Simulation summary

intermetallic IrCo5 in No. 189 by r2SCAN+rVV10 => DOS within ~0.2 eV of EF 0.742 states/eV per atom, spin polarization near the Fermi level -64.35 %, maximum local spin moment 1.921 Bohr magnetons
Sb2GaP2As in Imm2, on the lattice of In2GaP2As by DFT-PBEsol => DOS within ~0.2 eV of EF 0.501 states/eV per atom
lead mercury telluride (PbHgTe2) in No. 38, under 4 GPa pressure by DFT-HSE06 => DOS within ~0.2 eV of EF 0.318 states/eV per atom, ⟨vF⟩ 5.312 10⁵ m/s
BaCuSO6 in No. 149 by WC (remark: doubtful: the smearing may have much effect on the result) => DOS within ~0.2 eV of EF 0.689 states/eV per atom, maximum local spin moment 0.000 Bohr magnetons
sodium cobalt nickel oxide (Na2CoNiO4) in No. 12, shear strain of +3.6% between the [100] and [010] directions by DFT-PBEsol => DOS within ~0.2 eV of EF 0.345 states/eV per atom, spin polarization near the Fermi level 98.76 %, maximum local spin moment 0.808 Bohr magnetons, strain energy 2.587 meV/atom, shear stress component 2.474 GPa
AuSbSe in No. 12, under 4 GPa pressure by DFT-r2SCAN => DOS within ~0.2 eV of EF 0.266 states/eV per atom
strontium gold antimonide (SrAu4Sb4) in No. 87, same cell size and shape as SrAu4Bi4 by SOGGA => DOS within ~0.2 eV of EF 0.387 states/eV per atom
intermetallic Sc3PtAu2 in No. 123 by OFR2 (remark: doubtful) => DOS within ~0.2 eV of EF 0.687 states/eV per atom
ordered Zr0.8Ti0.2Mg in No. 123, ε_biax = -1% in the (001) plane by r2SCAN+rVV10 => DOS within ~0.2 eV of EF 0.598 states/eV per atom
Te3As4 in R-3m by r2SCAN+D4 (remark: doubtful: the average over energy may be far from the value at the Fermi level itself, and can even change the other way) => DOS within ~0.2 eV of EF 0.095 states/eV per atom
ordered Ta0.5Nb0.5Ir3 in No. 187, ε_biax = +1.5% in the (0001) plane by DFT (LDA) => DOS within ~0.2 eV of EF 0.386 states/eV per atom
Sc3CoPt2 in P4/mmm, +1.5% biaxial strain in the (001) plane by OFR2 => DOS within ~0.2 eV of EF 0.412 states/eV per atom
Nb4CN3 in No. 65 by revTPSS => DOS within ~0.2 eV of EF 0.385 states/eV per atom
intermetallic OsSn2 in No. 140, -3% uniaxial deformation along [100] by DFT-PBEsol => DOS within ~0.2 eV of EF 0.693 states/eV per atom, strain energy 10.87 meV/atom, uniaxial stress (+ tensile, − compressive) -6.281 GPa
strontium manganese nickel arsenide (SrMnNiAs2) in No. 119 by DFT-r2SCAN => DOS within ~0.2 eV of EF 0.476 states/eV per atom, spin polarization near the Fermi level 66.77 %, Voigt–Reuss–Hill shear modulus 27.50 GPa, VRH-averaged elastic modulus E 71.60 GPa, elastic stiffness c11 120.4 GPa, elastic stiffness c12 28.08 GPa
samarium nickel ruthenium germanide (SmNiRuGe2) in No. 119 by PBEsol+U (remark: doubtful: the cell isn't fully relaxed) => DOS within ~0.2 eV of EF 1.008 states/eV per atom, spin polarization near the Fermi level 46.73 %, maximum local spin moment 5.100 Bohr magnetons